DFT results

[r²SCAN] Er5S7 in C2/m: enthalpy of formation = -2.39 eV/atom
[r²SCAN] BaPdTlPb in Cmc21: free-carrier plasma frequency = 3.76 eV, square root of the mean-square Fermi velocity = 5.86 ×10⁵ m/s, ρλ = 21.6 ×10⁻¹⁶ Ω m², smallest principal plasma frequency = 3.61 eV, highest plasma frequency ωp in any direction = 3.92 eV, resistivity scaling figure of merit ρλ for the best axis = 18.9 ×10⁻¹⁶ Ω m²